Computed values

According to DFT-r2SCAN, corundum-type Mg4Ta2O9 (at 12 GPa) (remark: doubtful) has a hole effective mass (harmonic mean over directions) of 1.281 m_0. At the r²SCAN+D3(BJ) level, orthorhombic PbO (+1.6% strain along [001], no Poisson relaxation) (remark: doubtful) shows a hole effective mass (harmonic mean over directions) of 9.175 m_0. At the DFT-HSE06 level, IrAlF6 (space group R-3) (remark: doubtful) shows a hole effective mass (harmonic mean over directions) of 6.492 m_0. According to rev-vdW-DF2, CF5NS2 (space group P-1) ((100)-plane biaxial strain: +2%) (remark: doubtful) has a hole effective mass (harmonic mean over directions) of 6.387 m_0. At the optB88-vdW level, C6H10Cl4N4Pd (space group P-1) (remark: doubtful) shows a hole effective mass (harmonic mean over directions) of 4.978 m_0. According to DFT-r2SCAN, InGa3Al4As8 (space group C2) (at 3 GPa) has a hole effective mass (harmonic mean over directions) of 0.211 m_0. At the DFT-r2SCAN level, BeSiSb2 (space group Aem2) shows a hole effective mass (harmonic mean over directions) of 0.187 m_0 and a ΔE relative to the I-42d configuration of 27.44 meV atom⁻¹. According to DFT-r2SCAN, Ca3V2O8 (space group C2/m) (ε_[010] = -0.75%, uniaxial) has a hole effective mass (harmonic mean over directions) of 2.368 m_0, a strain energy Es of 0.331 meV atom⁻¹ and a tension-positive uniaxial stress of -0.879 GPa. At the DFT-PBEsol level, CdS (space group P63mc) shows a hole effective mass (harmonic mean over directions) of 0.320 m_0. When CdS (phase not stated) is measured, the hole mass is 0.81 m_e (1.7 K, cyclotron resonance). At the TASK level, CTe2 (space group Pbcn) (at 1 GPa) shows a hole effective mass (harmonic mean over directions) of 0.356 m_0. At the r²SCAN+D3(BJ)-ATM level, Ba2Cu2Cd2S5 (space group C2/m) shows a hole effective mass (harmonic mean over directions) of 0.740 m_0. At the r²SCAN+D3(BJ) level, TlGaSSe (space group P3m1) shows a hole effective mass (harmonic mean over directions) of 0.329 m_0, a GH of 16.24 GPa, an E_Hill of 40.64 GPa, an elastic stiffness constant C11 of 80.44 GPa and an elastic stiffness constant C12 of 24.05 GPa. According to DFT-r2SCAN, CuZnHgBSe4 (space group I-4) (ε_[100] = -0.5%, uniaxial) has a hole effective mass (harmonic mean over directions) of 0.386 m_0, a strain energy Es of 0.105 meV atom⁻¹ and a tension-positive uniaxial stress of -0.290 GPa. According to mBEEF, Cs2BaF4 (space group I4/mmm) (remark: doubtful) has a hole effective mass (harmonic mean over directions) of 6.093 m_0. At the PBEsol+D3 level, Mg2Cd2S3Se (space group R3m) shows a hole effective mass (harmonic mean over directions) of 0.459 m_0. According to DFT (LDA), C26H26S2 (space group P-1) (at 4 GPa) (remark: doubtful) has a hole effective mass (harmonic mean over directions) of 1.107 m_0. According to DFT-PBEsol, Cs2KSnOF5 (space group I4mm) (remark: doubtful) has a hole effective mass (harmonic mean over directions) of 2.388 m_0. At the TASK level, Ga3Se2S (space group P3m1) (-0.75% biaxial strain in the (0001) plane) shows a hole effective mass (harmonic mean over directions) of 0.571 m_0. At the PBEsol+U+SOC level, LaOH (space group F-43m) shows a hole effective mass (harmonic mean over directions) of 1.383 m_0. According to HSE06+D3(BJ), C14H8Se2 (space group P21/c) (remark: doubtful) has a hole effective mass (harmonic mean over directions) of 3.226 m_0. At the DFT (LDA) level, ZnAl2SnN4 (space group I-42m) shows a hole effective mass (harmonic mean over directions) of 0.465 m_0. At the DFT-r2SCAN level, MgCdZn2S4 (space group I-42m) (+1.5% biaxial strain in the (001) plane) shows a hole effective mass (harmonic mean over directions) of 0.597 m_0, a strain energy Es of 2.007 meV atom⁻¹ and a mean in-plane normal stress in the tension-positive convention of 1.016 GPa. At the vdW-DF2 level, MgBe7S5Se3 (space group P3m1) shows a hole effective mass (harmonic mean over directions) of 0.600 m_0 and a median optical transition energy E_med of 7.071 eV. According to DFT-r2SCAN, Ba3MoO6 (space group C2/m) (+6.75% [100]/[010] shear strain) has a hole effective mass (harmonic mean over directions) of 1.900 m_0, a strain energy Es of 2.680 meV atom⁻¹ and a shearing stress of 0.961 GPa.